DFT results

HSE06@PBE run on SrI2 (Pnma), (100) surface, 6.3 Å film finished: electron affinity = 2.13 eV
DFT (LDA) run on Sn2S3Se (Pmc21), sheet, 2 layers (remark: doubtful) finished: electron affinity = 5.53 eV